DFT results

According to GGA-PBEsol, the (010) surface of HfNb2TiC4 in C2/m (4.7 Å film) has a surface formation energy of 3.75 J m⁻². According to rVV10, the (100) surface of FeB-type HfSi in Pnma (13.8 Å film) has a near-Fermi-level density of states (DOS, window half-width ≈ 0.2 eV) of 0.532 states/eV per atom. According to GGA-PBE, a free-standing 2D crystal of RhIr3As4I4 (remark: doubtful) has a work function φ of 4.61 eV. At the GGA-PBEsol level, a sheet of GeP in C2/m (3 layers) shows an ionization potential of 4.80 eV. According to GGA-PBE, cubic WSBr in F-43m, #216 has an average electron effective mass of 0.73 m0. According to GGA-PBEsol, Cu_Co in hexagonal CoAl7 intermetallic in P-6m2, #187 (1 in 4) has a unit-cell parameter a of 2.825 Å, a cell parameter along the c axis of 17.57 Å, an average bond length at the dopant site (6 nearest neighbors) of 2.479 Å and a volume change per atom of 0.456 %. At the r2SCAN+rVV10 level, monoclinic PbGeF4 in P2_1, #4 (remark: doubtful: it relaxed to a cell whose proportions differ from the given one's by over 8%) shows a harmonic average of the effective mass of holes over crystal directions of 3.692 m0. According to GGA-PBEsol, monoclinic W2VSi3Ge3 in Cm, #8 has an average distance from Si to its 10 nearest neighbors of 2.647 Å and an average distance from Ge to its 10 nearest neighbors of 2.654 Å.